compound, system, method, remark, result
4H-silicon carbide, "complex formed by an oxygen interstitial and silicon-site arsenic, 4H polytype, charge -1, on the Si site with 4 C at 1.88 to 1.89 Å, atom: C with 3 Si at 1.84 to 1.97 Å, 1 As at 1.94 Å and 1 O at 2.35 Å, 1.9 Å from the defect", r2SCAN meta-GGA, -, ground-state q_Bader(C) -2.17 e; Δq_Bader(C) relative to the pristine bulk 0.56 e
"Si(110), with one H on each top Si atom", "C atom (in C2H5; bonded to 3 H and C) of reacted C2H4 (turned into C2H5 (with H from the slab, on Si)), coverage 0.80 per nm²", r²SCAN on r²SCAN+rVV10 geometries, other products may be lower, "Bader atomic charge q(C) in the electronic ground state 0.12 e; Bader charge on core-ionised C, counting the hole's positive charge -1.10 e; core-hole-induced increase in the adsorbate's Bader electron count (overestimates CT) 0.20"
α-cristobalite SiO2(101) with 4.9 single silanols per nm², "C atom (in C11H13Hf; bonded to H, 2 C and Hf; one of 10 alike) of the adsorbed product of the step O-H* + HfCp2Me2 → O-Hf(C5H5)2Me* + CH4, coverage 0.61 per nm²", r²SCAN on r²SCAN+rVV10 geometries, the product may have lower forms, "Bader atomic charge q(C) in the electronic ground state -0.08 e; Bader charge on core-ionised C, counting the hole's positive charge -1.26 e; core-hole-induced increase in the adsorbate's Bader electron count (overestimates CT) 0.07; spread of the C 1s initial-state shifts across like atoms (highest minus lowest) 0.26 eV"
Mo(110)-(2×1) with 0.5 ML of O in threefold hollow sites, "C atom (bonded to 3 H and N; one of 4 alike) of intact adsorbed SiMe2(NMe2)2, coverage = 0.89/nm2", r²SCAN on r²SCAN+rVV10 geometries, -, "Bader atomic charge q(C) in the electronic ground state 0.29 e; Bader charge on core-ionised C, counting the hole's positive charge -0.80 e; core-hole-induced increase in the adsorbate's Bader electron count (overestimates CT) 0.36; spread of the C 1s initial-state shifts across like atoms (highest minus lowest) 0.23 eV"
"Ru(0001)-p(2×2)-O (θ = 1/4, hcp sites)", "C atom (in CH3O3S; bonded to 3 H and S) of reacted MeSO3H (split into CH3O3S (on Ru) and H (on O)), coverage = 0.99/nm2", r²SCAN on r²SCAN+rVV10 geometries, other products may be lower, Bader atomic charge q(C) in the electronic ground state -0.21 e
hydroxylated (-111) surface of monoclinic HfO2 with 2.3 terminal and 2.3 bridging OH groups per nm², "C atom (bonded to 3 H and C) of intact adsorbed BuSH, coverage = 0.76/nm2", r²SCAN on r²SCAN+rVV10 geometries, -, "Bader atomic charge q(C) in the electronic ground state 0.03 e; Bader charge on core-ionised C, counting the hole's positive charge -1.11 e; core-hole-induced increase in the adsorbate's Bader electron count (overestimates CT) 0.07"
bare W(110), "C atom (bonded to H and 2 C, and to 2 W of the surface; C-C 1.49 to 1.50 Å, C-surface W 2.23 to 2.48 Å; one of 2 alike) of intact adsorbed RuCp2, coverage 0.88 per nm²", r²SCAN on r²SCAN+rVV10 geometries, "partly dissociated, with a bond stretched by over 18%", "Bader atomic charge q(C) in the electronic ground state -0.35 e; Bader charge on core-ionised C, counting the hole's positive charge -1.20 e; core-hole-induced increase in the adsorbate's Bader electron count (overestimates CT) 0.81; spread of the C 1s initial-state shifts across like atoms (highest minus lowest) 0.24 eV"
clean (100)-oriented TiN surface, "C atom (bonded to 2 H, O and C) of intact adsorbed SiMe3(OEt), coverage = 0.86/nm2", r²SCAN on r²SCAN+rVV10 geometries, -, Bader atomic charge q(C) in the electronic ground state 0.52 e
hydroxylated α-Al2O3(0001) slab carrying 15.3 bridging OH groups per square nanometer of surface, "C atom (in C4H12NSi; bonded to 3 H and C; one of 3 alike) of the adsorbed product of the step O-H* + SiH2(NHtBu)2 → O-SiH2(NHtBu)* + tBuNH2, coverage = 0.73/nm2", r²SCAN on r²SCAN+rVV10 geometries, the product may have lower forms, "Bader atomic charge q(C) in the electronic ground state 0.01 e; Bader charge on core-ionised C, counting the hole's positive charge -1.08 e; core-hole-induced increase in the adsorbate's Bader electron count (overestimates CT) 0.09; spread of the C 1s initial-state shifts across like atoms (highest minus lowest) 0.13 eV"
bare NiAl(110), "C atom (bonded to H and 2 C, and to Ni of the surface; one of 2 alike) of intact adsorbed thiophene, coverage 1.08 per nm²", r²SCAN on r²SCAN+rVV10 geometries, -, "Bader atomic charge q(C) in the electronic ground state -0.16 e; Bader charge on core-ionised C, counting the hole's positive charge -1.23 e; core-hole-induced increase in the adsorbate's Bader electron count (overestimates CT) 0.84"